Calculations on Cd3SbBr3 (Pm-3m) with DFT-PBEsol yield a formation energy from the elements of -0.55 eV per atom. Calculations on PtLi$_{2}$H$_{6}$ (Fm$\bar{3}$m, cubic) with SevenNet-0+D3(BJ) (machine-learned potential) yield a formation energy from the elements of -0.42 eV per atom. With DFT-r2SCAN, we obtain for ordered HfGa$_{0.75}$Al$_{0.25}$ (Pmm2, orthorhombic) a formation energy from the elements of -0.55 eV per atom. Calculations on Ag$_{3}$Mo$_{4}$ (Fmmm, orthorhombic) with DFT-r2SCAN yield a formation energy from the elements of 0.48 eV per atom. Calculations on ordered Cs$_{2}$Rb$_{0.5}$K$_{0.5}$Sb (P$\bar{6}$2m, hexagonal) with DFT-r2SCAN yield a formation energy from the elements of -0.55 eV per atom. Calculations on Si$_{5}$NbAl$_{2}$C$_{4}$ (P3m1, trigonal) with PET-OMAD-S (machine-learned potential) yield a formation energy from the elements of 0.23 eV per atom. Calculations on ZrW2C3 (Immm) with PET-OMAD-S (machine-learned potential) yield a formation energy from the elements of -0.25 eV per atom. Calculations on Mg$_{2}$HgS$_{2}$Se (P3m1, trigonal) with DFT (LDA) yield a formation energy from the elements of -1.04 eV per atom. With rev-vdW-DF2, we obtain for GaInTe$_{3}$ (R3m, rhombohedral) a formation energy from the elements of -0.20 eV per atom. With DFT-HSE06, we obtain for FeLiI$_{4}$ (P2/m, monoclinic) (remark: doubtful: it includes the strain energy of another functional's geometry) a formation energy from the elements of -0.77 eV per atom. Calculations on Sn$_{2}$CuAg$_{2}$Ni (Immm, orthorhombic) with PET-OMat-S (machine-learned potential) yield a formation energy from the elements of 0.01 eV per atom. With mBEEF, we obtain for CuMn$_{4}$Te$_{8}$ (F$\bar{4}$3m, cubic) (remark: doubtful: it includes the strain energy of another functional's geometry) a formation energy from the elements of -0.35 eV per atom.